Simulation summary

When cubic Cu$_{4}$BrCl$_{3}$ (space group P$\bar{4}$3m, #215) is calculated with PBE+SOC (remark: doubtful: it includes the strain energy of another functional's geometry), the E$_{mix}$ (ref. CuBr and CuCl, both F$\bar{4}$3m) is 2.295 meV/atom.